First-principles data

compound	system	functional	remark	isotropic HFCC of ⁶⁷Zn [MHz]	⁶⁷Zn hyperfine tensor eigenvalue closest to zero [MHz]	⁶⁷Zn hyperfine tensor eigenvalue of second-largest magnitude [MHz]	principal ⁶⁷Zn HFCC (largest in magnitude) [MHz]
amorphous gallium zinc oxide with an atomic Ga:Zn ratio of 1:5	Zn atom (neighbours O at 1.95, 1.97 and 1.98 Å; H at 1.68 Å; nearest metal Zn at 2.96 Å; 1.68 Å from the defect) at an O vacancy holding one H (charge 0; as H on metal; the missing O was bonded to 4 Zn; nearest metals Zn at 2.0 Å, Zn at 2.0 Å, Zn at 2.1 Å, Zn at 2.3 Å and Zn at 3.5 Å)	LAK on r²SCAN geometries	not checked against measurements; a learned potential made the glass; it may ionize in a larger cell; the isotropic part lacks core polarization; this form is never the stable one in HSE06	28.3	26.4	26.6	32.0
InGaZnO4 (amorphous, low density, 4.75 g/cm³)	Zn atom (neighbours O at 1.94, 1.99, 2.00 and 2.02 Å; nearest metal Zn at 2.83 Å; 3.67 Å from the defect) at an O vacancy (charge +1; the missing O was bonded to 2 In and 1 Zn; nearest metals In at 2.1 Å, Zn at 2.4 Å, Zn at 2.8 Å, Zn at 3.7 Å and Ga at 4.0 Å)	HSE06 on r²SCAN geometries	not checked against measurements; a learned potential made the glass; the isotropic part lacks core polarization; this form is never the stable one in HSE06	12.0	11.4	11.6	13.0